Calculated properties

| Formula | System | Theory | Remark | Result |
|---|---|---|---|---|
| fluorinated m-HfO2(-111) slab with F coverage of 18.3 nm⁻² | recoil ejection of HfF from the surface, collective outward surface-normal recoil of 22.28 eV on HfF with its co-shared ligands, 3 Hf-O, 3 Hf-F and 1 F-Hf substrate bonds, Hf 2.23 Å below the highest atom, 1.31 nm² cell, 0 K, one trajectory | r2SCAN molecular dynamics | - | angle of departure from the surface normal as the recoiling HfF2O comes clear 18 degrees; surface-parallel component of the HfF2O translational energy at escape 0.40 eV; internal kinetic energy E_kin,int of HfF2O on clearing the surface 1.23 eV; total kinetic energy of the slab atoms at the moment the HfF2O comes clear 5.12 eV; maximum slab-atom displacement d_max as the HfF2O clears the surface 2.39 Å |
| rearranged form of amorphous InGaZnO4 with OH, then modified (OH replaced by F: 6.9 per nm²) | recoil ejection of GaF from the surface, kick along the outward normal to the group GaF as a whole with ligands that it shared with its neighbours, which has 3 Ga-O, 1 Ga-F and 1 F-In bonds to the surface and whose Ga lies 1.70 Å below the highest atom, 1.16 nm² cell at 0 K, one trajectory after a recoil of 14.17 eV | r2SCAN molecular dynamics | a learned potential made the glass | angle of departure from the surface normal as the recoiling GaFO comes clear 44 degrees; surface-parallel component of the GaFO translational energy at escape 0.60 eV; internal kinetic energy E_kin,int of GaFO on clearing the surface 0.36 eV; total kinetic energy of the slab atoms at the moment the GaFO comes clear 2.36 eV; maximum slab-atom displacement d_max as the GaFO clears the surface 0.90 Å |
| initially adsorbate-free Mo(110) slab with H added at an areal density of 4.8 nm⁻² | recoil ejection of MoH from the surface, MoH with its shared ligands kicked outward normal to the surface, its Mo bonded to 10 surface Mo and 1 surface H atoms, its H atoms making 2 bonds to surface Mo, Mo 1.10 Å under the uppermost atom, 0.84 nm², 0 K, one run at 7.958 eV recoil | r2SCAN molecular dynamics | - | exit angle relative to the surface normal as the molybdenum breaks free 8 degrees; parallel kinetic energy E∥ of Mo on clearing the surface 0.01 eV; slab KE as Mo clears the surface 0.26 eV; maximum slab-atom displacement d_max as the Mo clears the surface 0.48 Å |
| initially adsorbate-free Al(111) slab with Br added at an areal density of 1.2 nm⁻² | recoil ejection of Br from the surface, outermost Br atom with 1 Br-Al bond to the surface, 3.66 eV recoil along the outward surface normal, 0.83 nm² cell, 0 K, single trajectory | r2SCAN molecular dynamics | - | angle of departure from the surface normal as the recoiling BrAl comes clear 1 degrees; surface-parallel component of the BrAl translational energy at escape 0.00 eV; internal kinetic energy E_kin,int of BrAl on clearing the surface 0.81 eV; total kinetic energy of the slab atoms at the moment the BrAl comes clear 0.08 eV; maximum slab-atom displacement d_max as the BrAl clears the surface 0.23 Å |
| rearranged form of amorphous SiO2 with OH, then modified (added HCl: 4.1 per nm²) | recoil ejection of SiCl2 from the surface, kick along the outward normal to the group SiCl2 as a whole, which has 2 Si-O bonds to the surface and whose Si lies 2.29 Å below the highest atom, 1.45 nm² cell at 0 K, one trajectory after a recoil of 24.4 eV | r2SCAN molecular dynamics | a learned potential made the glass | angle of departure from the surface normal as the recoiling SiO comes clear 10 degrees; surface-parallel component of the SiO translational energy at escape 0.01 eV; internal kinetic energy E_kin,int of SiO on clearing the surface 0.34 eV; total kinetic energy of the slab atoms at the moment the SiO comes clear 2.51 eV; maximum slab-atom displacement d_max as the SiO clears the surface 0.76 Å |
| α-Al2O3(0001), initially bare, with O replaced by 2 Cl at 5.1 per nm² | recoil ejection of AlCl2 from the surface, one run with AlCl2 recoiling as a unit at an initial 4.294 eV along the outward normal, bound to the surface by 2 Al–Cl bonds, its Al starting 1.59 Å below the uppermost atom, 1.37 nm² supercell at 0 K | r2SCAN molecular dynamics | may be off, as the trajectory didn't conserve energy well | angle of departure from the surface normal as the recoiling AlCl3 comes clear 37 degrees; surface-parallel component of the AlCl3 translational energy at escape 0.11 eV; internal kinetic energy E_kin,int of AlCl3 on clearing the surface 1.15 eV; total kinetic energy of the slab atoms at the moment the AlCl3 comes clear 0.98 eV; maximum slab-atom displacement d_max as the AlCl3 clears the surface 1.00 Å |